Calculated properties

r²SCAN run on Ta5Cr (P4/mmm) finished: wavenumber of the lowest-lying optical phonon at the Brillouin zone centre (negative if imaginary) = 40.46 1/cm
mBJ run on hexagonal Ba1 Ca1 Se2 (#194), same cell size and shape as BaCaS2 finished: computed bandgap = 2.49 eV
MACE-MPA-0 (machine-learned potential) run on MgCd2Hg2Se5 (I-4m2), -2.4% uniaxial strain along [110] finished: strain-induced change in total energy = 1.088 meV/atom, longitudinal stress in uniaxial tension (+) or compression (−) = -0.464 GPa
PET-OMat-S (machine-learned potential) run on tetragonal Nb2 Pt1 Ti1 (#131) finished: ΔHf = -0.50 eV per atom
optB88-vdW run on tetragonal Nb1 Pt6 Sn1 (#123) finished: volume per atom = 16.5 Å³ per atom
r²SCAN run on Ni3FeAl4 (P4/mmm) (remark: without LO-TO splitting) finished: highest phonon wavenumber at q = 0 (without LO–TO splitting) = 396 1/cm
PET-OMat-S (machine-learned potential) run on rhombohedral Cd3 Mg1 S3 Se1 (#160) finished: ΔHf = -0.82 eV per atom
MACE-MPA-0 (machine-learned potential) run on rhombohedral Ga2 P1 Sb1 (#160), (0001) biaxial strain, ε = -2.4% finished: wavenumber of the lowest-lying optical phonon at the Brillouin zone centre (negative if imaginary) = 37.20 1/cm
LDA run on cubic As1 Na1 Sr1 (#216) finished: wavenumber of the lowest-lying optical phonon at the Brillouin zone centre (negative if imaginary) = 155.4 1/cm
PBEsol run on trigonal Al1 Mo2 (#164) finished: wavenumber of the lowest-lying optical phonon at the Brillouin zone centre (negative if imaginary) = 189.5 1/cm, ab-plane electron-phonon resistivity at 300 K = 12.45 uOhm cm, phonon-limited resistivity along the c axis at 300 K = 19.10 uOhm cm, electron-phonon coupling strength λ = 0.458, electron MFP at 300 K = 7.271 nm
PBEsol+SOC run on tetragonal Al1 Mg3 Ti4 (#123), same cell size and shape as Mg3Sc4Al (remark: doubtful) finished: electronic density of states near the Fermi level (within about 0.2 eV) = 1.098 states/eV per atom, maximum local spin moment = 0.843 Bohr magnetons, maximum absolute local orbital moment = 0.018 Bohr magnetons
r²SCAN run on monoclinic Ca3 F3 P1 (#11) (remark: doubtful) finished: mh* (harmonic average over directions) = 1.011 mₑ
SG4 run on L12 Pt3Cd (remark: doubtful: differences from other cells or methods may come from unequal k-meshes, smearings or other settings; without LO-TO splitting) finished: highest phonon wavenumber at q = 0 (without LO–TO splitting) = 198 1/cm
PBEsol run on monoclinic Ag1 Au1 C6 Cu1 Na3 (#8) finished: volume per atom = 17.6 Å³ per atom
LDA run on orthorhombic Ga2 Mg1 N4 Sn1 (#25) (remark: doubtful) finished: εs = 11.2
PBEsol run on cubic Er3 In1 O1 (#221) finished: volume per atom = 21.2 Å³ per atom